Simulation summary

trigonal ordered Mg₀.₁₂₅Zn₀.₈₇₅S₀.₆₂₅Se₀.₃₇₅ (P3m1) / DFT-PBEsol / εs: 9.2
trigonal LaTiNi₂Ge₂ (P3̄m1) / DFT (LDA) / heat of formation: -0.80 eV per atom
orthorhombic Ti₂AgAu₅ (Cmmm) / PBEsol+DMFT / largest screened d-shell local moment in the paramagnetic phase: 0.436 μB / maximum equal-time d-shell moment: 1.713 μB / effective mass enhancement: 1.300
VRuCoSi3 (R3m) / AM05 / DOS near EF (about ±0.2 eV): 0.669 states/eV per atom
Na3VO8 (I-42m) / DFT-PBEsol / heat of formation: -1.30 eV per atom
monoclinic NbPd₂ (C2/m) / PET-MAD-S 1.6 (machine-learned potential) / max. Γ phonon freq. (computed cell): 243.0 cm-1
trigonal AlSiP (P3m1), -1.5% biaxial strain parallel to (0001) / DFT (r2SCAN) (remark: without LO-TO splitting) / highest phonon wavenumber at q = 0 (without LO–TO splitting): 516 cm-1
orthorhombic NbW (Cmmm) / PET-OMat-S (machine-learned potential) / volume: 17.1 A^3/atom
Mo2Ru3Ir2Rh (Amm2) / hybrid DFT (HSE06) / DOS near EF (about ±0.2 eV): 0.323 states/eV per atom
monoclinic ordered Cs₀.₂K₀.₆Na₀.₂H (Cm) / PET-MAD-S 1.6 (machine-learned potential) / heat of formation: -0.23 eV per atom
monoclinic CaMg₃Se₄ (Cm), at 3 GPa / DFT (r2SCAN) / εs: 9.9
trigonal KRhS₂ (P3̄m1) / DFT (LDA) / conduction-band effective mass: 0.41 m_e
monoclinic HfTaPt₁₀ (C2/m), -1% biaxial strain parallel to (001) / CHGNet 0.3.0 (machine-learned potential) / energy difference ΔE with respect to the unstrained lattice: 1.012 meV per atom / average in-plane stress (tensile positive): -0.988 GPa
tetragonal VNi₆Bi (P4/mmm), (001) biaxial strain, ε∥ = -3%, ε⊥ = 0 / SevenNet-0 (machine-learned potential) (remark: without LO-TO splitting) / highest phonon wavenumber at q = 0 (without LO–TO splitting): 289 cm-1
RbCd2BO3Br2 (R32) / SevenNet-l3i5 (machine-learned potential) / bulk modulus B0: 21 GPa
hexagonal V₂ZnN (P6₃/mmc) / DFT (r2SCAN) / volume: 11.5 A^3/atom